DFT results

Compound & Space group & Method & Result \\
\hline
AgPdTeO$_6$ & P-31c & r²SCAN & ρλ along the worst axis 45.7 ×10⁻¹⁶ Ω m²; spin polarization of the current -100 % \\
Sr2CaAg3Sn4 & P-4m2 & r²SCAN & ρλ along the worst axis 155 ×10⁻¹⁶ Ω m² \\
SrZn$_2$Al$_4$ & Cmmm & r²SCAN & ρλ along the worst axis 27.6 ×10⁻¹⁶ Ω m² \\
Ti$_4$MoCo$_3$ & P4/mmm & r²SCAN & ρλ along the worst axis 17.5 ×10⁻¹⁶ Ω m²; spin polarization of the current 23 % \\
Au$_{10}$Ga$_2$Bi & P-1 & r²SCAN & ρλ along the worst axis 19.0 ×10⁻¹⁶ Ω m² \\
Co$_2$Ni$_9$Pd & P4/mmm & r²SCAN & ρλ along the worst axis 7.50 ×10⁻¹⁶ Ω m²; spin polarization of the current 58 % \\
Nb$_5$Ir & Cmmm & r²SCAN & ρλ along the worst axis 15.9 ×10⁻¹⁶ Ω m² \\
CrSnSe$_4$ & C2/m & r²SCAN+rVV10 & ρλ along the worst axis 82.9 ×10⁻¹⁶ Ω m² \\
SrCoIrAs$_2$ & I-4m2 & r²SCAN & ρλ along the worst axis 30.6 ×10⁻¹⁶ Ω m² \\
NbVB4 & Immm & r²SCAN & ρλ along the worst axis 13.9 ×10⁻¹⁶ Ω m² \\
Ca$_2$LaAg$_2$Sn$_2$ & R-3m & r²SCAN & ρλ along the worst axis 41.9 ×10⁻¹⁶ Ω m² \\
SrMg$_2$In$_9$ & P4/mmm & r²SCAN & ρλ along the worst axis 14.5 ×10⁻¹⁶ Ω m² \\
LaScIn$_6$ & P4/mmm & r²SCAN & ρλ along the worst axis 13.9 ×10⁻¹⁶ Ω m² \\
ZrPt$_5$Ga & P4/mmm & r²SCAN & ρλ along the worst axis 36.4 ×10⁻¹⁶ Ω m² \\
Rh$_2$IrTe$_6$ & C2/m & r²SCAN & ρλ along the worst axis 190 ×10⁻¹⁶ Ω m² \\
LaMg$_4$Pd$_2$ & Cmmm & r²SCAN & ρλ along the worst axis 17.7 ×10⁻¹⁶ Ω m² \\
Zr$_2$Si & P-62m & r²SCAN & ρλ along the worst axis 53.3 ×10⁻¹⁶ Ω m² \\
Ca3Ag2Ga9 & Immm & r²SCAN & ρλ along the worst axis 48.5 ×10⁻¹⁶ Ω m² \\
La$_2$Mn$_3$CuGe$_4$ & P-4m2 & r²SCAN & ρλ along the worst axis 59.6 ×10⁻¹⁶ Ω m² \\
SrCuSn4 & P21/m & r²SCAN & ρλ along the worst axis 37.9 ×10⁻¹⁶ Ω m² \\
CaAu$_3$Ga$_2$ & C2/m & r²SCAN & ρλ along the worst axis 32.8 ×10⁻¹⁶ Ω m² \\
Y$_2$MgRh$_5$Ge$_2$ & P4/mbm & r²SCAN & ρλ along the worst axis 56.5 ×10⁻¹⁶ Ω m² \\
Cu$_2$Au$_{13}$ & P-1 & r²SCAN & ρλ along the worst axis 13.3 ×10⁻¹⁶ Ω m² \\
ScNbNi4Al2 & P4/mmm & r²SCAN & ρλ along the worst axis 12.0 ×10⁻¹⁶ Ω m² \\